First-principles data

isolated slab with 6 metal-atom layers built from bulk ferroelectric Pca21 ZrO₂ in the (001) orientation, polar axis c, 1×2 cell, with 2 × (OH⁻ added on the positive face and H⁺ added on the negative face), doped with 2 Y for Zr and 1 O vacancy per 53 Å² cell, dopants in the outermost cation layer at the polarization's positive face; r2SCAN on r2SCAN+rVV10 geometries (remark: the same calculation in r2SCAN+rVV10 missed its lab check; includes a lasting rearrangement of the host; the doped film is only metastable with the dopants in the middle; includes a rearrangement of a face with the dopants in the middle); yttrium segregation energy with respect to the slab center (negative values favor segregation): -0.142 eV per Y